{"formula": "InGaZnO4 in the amorphous phase", "case": "In atom (bonded to 5 O; 3.61 Å from the defect) at interstitial H (charge +1; as a hydroxyl; nearest metals Zn at 2.2 Å, In at 2.6 Å, Ga at 2.7 Å, In at 2.8 Å and Ga at 2.9 Å)", "xc": "DFT-r2SCAN", "remark": "such values missed their lab check, which had only other elements; a learned potential made the glass", "¹¹⁵In NMR quadrupolar coupling parameter C_Q [MHz]": -159, "asymmetry parameter η of the electric field gradient tensor": 0.82}
{"formula": "α-quartz SiO2(0001) with 9.7 geminal silanols per nm²", "case": "ordered monolayer of the silanetriol C11H26O3Si (O-H* + R-Si(OH)3 → O-Si(OH)2R* + H2O, R = undecyl), 3.25 molecules per nm², 2 per cell", "xc": "optB88-vdW on rev-vdW-DF2 geometries", "remark": "this kind of calculation missed its lab check; such changes were mostly too negative; the silanes aren't cross-linked; includes a rearrangement of the surface", "surface-dipole contribution to the work function change on coating (vacuum-level step, no band bending) [eV]": -0.31}
{"formula": "gas-phase dissociative ionization e⁻ + SiMe2(OH)2 → SiMe2(OH)⁺ + OH + 2 e⁻", "xc": "ωB97M-V//ωB97X-D3(BJ)", "remark": "not checked against measurements", "0 K thermochemical threshold energy [eV]": 11.81}
{"formula": "the reaction Al(CH3)3Br* → Al(CH3)3* + Br* on Al-terminated Al3Ta(110)", "xc": "r²SCAN+rVV10//rev-vdW-DF2", "remark": "this method puts whole depositions too far uphill", "reaction energy for separately adsorbed reactants and products [eV]": -0.61}
{"formula": "amorphous In-Ga-O with In:Ga = 2:1", "case": "O atom (bonded to 3 In and 1 Ga; 2.99 Å from the defect) at an O vacancy (charge +2; the missing O was bonded to 2 In and 2 Ga; nearest metals Ga at 2.2 Å, In at 2.6 Å, In at 2.7 Å, Ga at 2.7 Å and Ga at 3.4 Å)", "xc": "DFT-r2SCAN", "remark": "not checked against measurements; a learned potential made the glass; without the cell's charged background, about 0.2 eV higher per unit of positive charge; with the core hole its sign may differ", "O 1s binding energy shift without final-state effects, relative to the O average in the defect-free film [eV]": 0.16, "initial-state O 1s core-level binding energy shift relative to the same atom in the defect-free structure [eV]": 0.16}
{"formula": "Cl at an interstitial site in amorphous In-Ga-Zn oxide (In:Ga:Zn = 1:1:4 at. ratio)", "case": "at a site where it rests at charge -1 as a chloride ion, with Cl bonded to Zn at 2.42 Å, In at 2.60 Å, Zn at 2.71 Å, Fermi level at the conduction band minimum, against ½Cl2", "xc": "HSE06 (relaxed in HSE06)", "remark": "a learned potential made the glass; not checked against measurements; one site in one model", "energy required to form the defect in charge state -1 [eV]": -1.38}
{"formula": "threefold-coordinated Si with two C and one N neighbours and an unpaired dangling bond, near the nitrided SiO2/4H-SiC(11-20) interface", "case": "0.7 Å into the 4H-SiC from interface 1, Fermi level at the VBM of 4H-SiC, against H2 molecules", "xc": "DFT-HSE06", "remark": "one site in one model; not checked against measurements", "defect formation energy from the H-passivated site, charge state +1 [eV]": 0.29, "defect formation energy from the H-passivated site, charge state 0 [eV]": 1.68, "defect formation energy from the H-passivated site, charge state -1 [eV]": 4.44}
{"formula": "Ru", "sg": "P63/mmc, #194", "case": "substitutional Al-Al pair on Ru sites, 96-site supercell, pair separation 4.36 Å, lattice-site separation 4.27 Å, 3 common host neighbors", "xc": "DFT-r2SCAN", "remark": "this method missed its lab check on indium's pairs in Cu and Ag; the interaction reaches far, so further shells and periodic images may matter", "E_bind (> 0 attractive, < 0 repulsive) [eV]": -0.360}
{"formula": "a-InGaZnO (In:Ga:Zn = 3:1:1)", "case": "In atom (neighbours O at 2.09, 2.09, 2.10, 2.16 and 2.21 Å; nearest metal Zn at 3.09 Å; 4.26 Å from the defect) at an O vacancy holding one H (charge 0; as H on metal; the missing O was bonded to 2 In, 1 Ga and 1 Zn; nearest metals In at 2.0 Å, In at 2.1 Å, In at 2.5 Å, Zn at 2.6 Å and Ga at 3.2 Å)", "xc": "LAK on r²SCAN geometries", "remark": "not checked against measurements; a learned potential made the glass; the isotropic part lacks core polarization; this form is never the stable one in HSE06", "isotropic hyperfine constant A_iso of ¹¹⁵In [MHz]": 33.8, "smallest-magnitude principal value of the ¹¹⁵In hyperfine tensor [MHz]": 32.1, "intermediate-magnitude principal value of the ¹¹⁵In hyperfine tensor [MHz]": 32.5, "A_max(¹¹⁵In) (hyperfine principal value of largest magnitude) [MHz]": 36.8}
{"formula": "gas-phase reaction Al(NMe2)3 → Al(NMe2)2 + NMe2", "xc": "a collision-limit estimate on PBE0-D3(BJ)", "remark": "not checked against measurements", "log10 of the upper limit to the high-pressure-limit rate constant (s⁻¹) at 200 °C": -19.6, "log10 of the upper limit to the high-pressure-limit rate constant (s⁻¹) at 300 °C": -12.7, "log10 of the upper limit to the high-pressure-limit rate constant (s⁻¹) at 400 °C": -7.8}
{"formula": "amorphous In-Ga-Zn oxide (In:Ga:Zn = 3:2:1)", "case": "In atom (with a share of the trapped electrons; neighbours O at 2.20, 2.22, 2.23, 2.41 and 2.61 Å; nearest metal Ga at 2.82 Å; 6.3 Å from the defect) at an O vacancy holding one H (charge -1; as H on metal; the missing O was bonded to 3 In and 1 Ga; nearest metals Ga at 2.0 Å, In at 2.3 Å, In at 2.3 Å, In at 2.8 Å and Zn at 3.5 Å)", "xc": "r²SCAN ΔSCF", "remark": "not checked against measurements; a learned potential made the glass; it may ionize in a larger cell; metals trap two of the electrons, and in HSE06 such forms are almost never as stable as charge +1; includes a lasting rearrangement of the glass; without the cell's charged background, about 0.2 eV higher per unit of positive charge", "In 3d core-level shift (CLS) from the mean In binding energy in the pristine film [eV]": -0.82}
{"formula": "substrate-free ZrO2 film with a thickness of 7 cation layers, cut parallel to the (011) plane of the polar Pca21 crystal", "case": "polar axis along c, clean surfaces", "xc": "r²SCAN+rVV10", "remark": "not checked against measurements; it may have no barrier to the lower form; only metastable", "average bond length of 2-fold coordinated O at the positive polar surface [angstrom]": 2.02, "mean QTAIM charge of O with 2 nearest-neighbour cations at the polarisation's positive face [e]": -1.29, "average bond length of 3-fold coordinated O at the positive polar surface [angstrom]": 2.15, "mean QTAIM charge of O with 3 nearest-neighbour cations at the polarisation's positive face [e]": -1.33}
{"formula": "oxidation of the Si-Ge bond in the SiGe cluster model Si(GeH3)(OH)2-GeH3 by aqueous peracetic acid", "case": "multistep oxidation in 1 M etchant with 3 extra explicit solvent waters", "xc": "ωB97M-V/SMD//B3LYP-D4", "remark": "this method missed its lab check", "free energy of the pre-reaction complex with respect to the isolated reactants at 25 °C [kJ mol⁻¹]": 15.3, "G(TS1) − ΣG(isolated reactants) at 25 °C (Si–O bond formation and 2 H transfers) [kJ mol⁻¹]": 73.5, "Gibbs energy of the addition intermediate at 25 °C measured from the isolated reactants [kJ mol⁻¹]": 68.8, "Gibbs free energy change from the free reactants to the second transition state (Ge–O bond forms as the Si–Ge and O–O bonds break) at 25 °C [kJ mol⁻¹]": 70.3, "G(product complex) − G(separated reactants) at 25 °C [kJ mol⁻¹]": -458.2}
{"formula": "ferroelectric orthorhombic HfO2", "case": "O_i-O_i associate, ground-state structure at each charge state q", "xc": "DFT-HSE06", "remark": "not checked against measurements", "hydrostatic strain-induced shift in formation energy for charge state q = -2 at ΔV/V = -1.5%, with E_F at the valence band maximum [meV]": 296, "hydrostatic strain-induced shift in formation energy for charge state q = -2 at ΔV/V = +1.5%, with E_F at the valence band maximum [meV]": -286, "formation energy at -2% (001) biaxial strain relative to the unstrained crystal, charge state -2, Fermi level at the valence band maximum [meV]": 49, "formation energy at +2% (001) biaxial strain relative to the unstrained crystal, charge state -2, Fermi level at the valence band maximum [meV]": -161, "strain-induced shift in formation energy for charge state q = -2 with E_F at the valence band maximum, uniaxial stress along [100], ε = -1% [meV]": -24, "strain-induced shift in formation energy for charge state q = -2 with E_F at the valence band maximum, uniaxial stress along [100], ε = +1% [meV]": 19}
{"formula": "otherwise H-covered (000-1) surface of 4H-SiC", "case": "reaction SiH3CH3(g) → SiH2CH3* + H* (dissociative adsorption) at two neighbouring top atoms (bare C and bare C), A = 0.98 nm² per surface cell", "xc": "RPBE//r²SCAN+rVV10", "remark": "r2SCAN+rVV10 missed its lab check on barriers; a spin crossing wasn't calculated; its electronic state is in doubt", "activation energy with respect to the adsorbed reactant [eV]": 0.33, "transition-state energy relative to the separated reactants [eV]": 0.48, "reverse barrier height E_b,rev [eV]": 3.94, "overall kinetic barrier (largest cumulative energy climb between any state and a later one) [eV]": 0.48}
{"formula": "pair of neutral As and Pb atoms in vacuum", "case": "lowest-lying state found, unrestricted orbitals", "xc": "scalar-relativistic r²SCAN", "N_α − N_β at R = 1.5 Å": 1, "N_α − N_β at R = 1.6 Å": 1, "N_α − N_β at R = 1.8 Å": 1, "N_α − N_β at R = 2 Å": 1, "N_α − N_β at R = 2.2 Å": 1}
{"formula": "initially unpassivated molybdenum (100) surface with sulfur adsorbed to an areal density of 10.1 atoms/nm²", "case": "surface area of 0.79 nm² per cell", "xc": "r²SCAN+rVV10", "remark": "from a provisional projection; r2SCAN+rVV10's magnetism here may be an artefact", "mean S-Mo ICOHP for added S bonded to 5 Mo [eV]": -2.42, "mean sulfur–molybdenum bond order (ICOBI) for added sulfur bound to 5 Mo": 0.38}
{"formula": "Ge", "sg": "Fd-3m, #227", "case": "Ge-site Pb at the (111) ESF, defect charge 0, its bulk site taken as zero", "xc": "PBEsol on rescaled r²SCAN geometries (VASP)", "remark": "not checked against measurements", "segregation energy in a cubic-stacked layer 1.2 Å from the fault centre [eV]": 0.000, "site energy at 2.0 Å from the fault center (hexagonal stacking) [eV]": -0.040, "site energy at 4.5 Å from the fault center (hexagonal stacking) [eV]": -0.041}
{"formula": "unimolecular gas-phase decomposition of FeI(CO)2 to FeI(CO) + CO", "xc": "r²SCAN-D4//ωB97X-D3(BJ)", "remark": "not checked against measurements", "energy required to break the bond at T = 0 K [eV]": 1.08}
{"formula": "H atom loss from gaseous PdH2 to form PdH", "xc": "B2GP-PLYP-D3(BJ)//ωB97X-D3(BJ)", "remark": "not checked against measurements; a species has a lower, rearranged form", "energy required to break the bond at T = 0 K [eV]": 1.05}
{"formula": "elementary step SiN(CH3)2* → N(CH3)2* + Si* on the Si-terminated (10-12) surface of TaSi2", "xc": "harmonic transition-state theory on RPBE//rev-vdW-DF2", "log10 of the forward rate constant in s⁻¹ at 200 °C": 2.4, "log10 of the forward rate constant in s⁻¹ at 300 °C": 4.2, "log10 of the forward rate constant in s⁻¹ at 400 °C": 5.4, "log10 of the reverse rate constant in s⁻¹ at 300 °C, per site at unit coverages": 6.4}
{"formula": "gas-phase reaction SiPh(OMe)3 + HF → SiPhF(OMe)2 + MeOH", "xc": "transition-state theory on PBE0-D3(BJ)", "remark": "not checked against measurements; the barrier from the reactants' complex may be much higher", "log10 k_eff (s⁻¹) per molecule at 100 Pa co-reactant pressure and 200 °C": -3.8, "log10 k_eff (s⁻¹) per molecule at 100 Pa co-reactant pressure and 300 °C": -2.8, "log10 k_eff (s⁻¹) per molecule at 100 Pa co-reactant pressure and 400 °C": -2.1}
{"formula": "bare tungsten(110)", "case": "HfCl4 adsorbed on a full inhibitor layer of (dimethylamino)dimethyl(octyl)silane (bound by SiMe2(nOct)(NMe2) → SiC11H26N* + CH3*; 1.3 per nm²), less one molecule per cell,, A = 1.48 nm² per cell", "xc": "r²SCAN+rVV10", "nearest-neighbour distance from the molecule's Cl to surface W [angstrom]": 2.55, "nearest-neighbour distance from the molecule's Hf to surface W [angstrom]": 2.94, "Hf height of the precursor above the pristine layer's top heavy atom [angstrom]": -1.3, "net QTAIM (Bader) charge of the adsorbed species [e]": -0.79}
{"formula": "amorphous Al2O3 film surface with an areal OH density of 7.2/nm²", "case": "reaction O-H* + SiH3(nBu) → O-SiH2(nBu)* + H2 (SiH3(nBu) = butylsilane), surface cell area 1.11 nm², p = 10 Pa", "xc": "transition-state theory on HSE06-D3(BJ)//r²SCAN+rVV10", "remark": "r2SCAN+rVV10 missed its lab check on sticking probabilities; a higher saddle may lie on the way; includes a surface proton's move; one patch of a glass that a learned potential made; the slab has a lower form", "Arrhenius activation energy at 250 °C, relative to the adsorbed state [eV]": 0.78, "log10 k_fwd (k_fwd in s⁻¹, adsorbed reactant) at 250 °C": 3.5}
{"formula": "antipolar orthorhombic (Pbca) HfO2 with Al on 6.25% of the cation sites and compensating vacancies on 1.56% of the O sites", "case": "clamped to the polar phase's (111) plane at -2% biaxial strain, in its own lowest orientation, one quasi-random Hf30Al2O63 cell", "xc": "HSE06 on r²SCAN+rVV10 geometries", "remark": "not checked against measurements; the polar phase is strongly distorted", "HOMO offset relative to the polar Pca2_1 film, with levels aligned at the anions [eV]": 0.08, "conduction-band-minimum shift from the polar Pca21 film's value, anion-aligned [eV]": -0.35}
{"formula": "V_O–N complex near the a-HfO2/a-In3GaZn2O8 interface", "case": "2.9 Å into the a-In3GaZn2O8 from interface 1", "xc": "DFT-HSE06", "remark": "one site in one model; includes a wider rearrangement of the stack; its depth differs with its charge; this method missed its lab check", "E(+4/+3) − E_V, with E_V of amorphous In3GaZn2O8 [eV]": 1.09}
{"formula": "W-substitutional Cu in freestanding ML 2H-WSe2", "xc": "DFT-HSE06", "remark": "such values missed their lab check", "trap level E_t − E_v (+1/0) [eV]": 0.17, "trap depth E_c − E_t (+1/0) [eV]": 1.90, "Fermi-level position of the +1/0 charge-state transition, with the vacuum level as zero [eV]": -5.30, "trap level E_t − E_v (0/-1) [eV]": 1.12, "trap depth E_c − E_t (0/-1) [eV]": 0.96, "Fermi-level position of the 0/-1 charge-state transition, with the vacuum level as zero [eV]": -4.36}
{"formula": "the gas-phase reaction Si(iBu)F3 → SiHF3 + Me2C=CH2", "xc": "transition-state theory on ωB97M(2)//PBE0-D3(BJ)", "remark": "not checked against measurements", "log10 of the high-pressure-limit rate constant in s⁻¹ at 200 °C": -21.6, "log10 of the high-pressure-limit rate constant in s⁻¹ at 300 °C": -15.5, "log10 of the high-pressure-limit rate constant in s⁻¹ at 400 °C": -11.3}
{"formula": "boundary diffusion of H in fcc Rh along the Σ11 (113)[1-10] symmetric tilt boundary", "xc": "DFT-PBEsol", "remark": "the same calculation in r2SCAN missed its lab check", "E_seg relative to the most stable bulk Rh site (negative = bound) [eV]": -0.18}
{"formula": "adsorbate-free Al(111)", "case": "etch step HF(g) → F (on 1 Al) + H (on 3 Al) (HF breaking its H-F bond), surface area of 1.10 nm² per cell", "xc": "r²SCAN+rVV10", "ZPE correction to E_a (from the adsorbed state) [eV]": -0.13, "ΔZPE of the transition state relative to the separated reactants [eV]": -0.11, "zero-point correction to the adsorption energy before reaction [eV]": 0.01, "zero-point correction to ΔE_r, infinitely separated reactants to product [eV]": -0.05}
{"formula": "β-phase Ga2O3 (C2/m) at a doping level of 1.6×10²¹ cm⁻³ (Nb substituting for 4.17% of the Ga atoms)", "case": "ordered neutral dopants, site CN = 6 (O neighbors), undoped-host lattice (r2SCAN), site sym. m, w/o SOC", "xc": "HSE06 on r²SCAN geometries", "remark": "not checked against measurements; dopant states pin the Fermi level, so the carrier count is an estimate", "majority-spin energy shift due to doping of the lowest-lying state of the split conduction band bottom [eV]": -0.210, "spectral weight of the lowest-energy component of the split conduction band edge E_c for majority-spin electrons [%]": 10, "shift of the second-lowest majority-spin component of the split CBM relative to the undoped CBM [eV]": 0.156, "spectral weight of the second-lowest level into which the conduction band edge splits (majority spin) [%]": 86}
{"formula": "gas-phase electron-impact dissociative ionization AsOF3 + e⁻ → F⁺ + AsOF2 + 2e⁻", "xc": "B2GP-PLYP-D3(BJ)//ωB97X-D3(BJ)", "remark": "not checked against measurements", "0 K thermochemical threshold energy [eV]": 21.86}